DFT results

With an independent-particle absorption spectrum with spin-orbit coupling (PBE, with G0W0's shift), we obtain for Cs<sub>2</sub>NaIrF<sub>6</sub> [Fm-3m, cubic] (gap: G0W0, wavelength: 589, thickness: 500) a constringence including spin-orbit effects of 104.5.